DFT results

compound	method	remark	shortest Fe-Fe distance [Å]
the Σ13 (431)[-111] symmetric tilt grain boundary in bcc Fe	DFT-r2SCAN	r2SCAN probably overstates its magnetism	2.35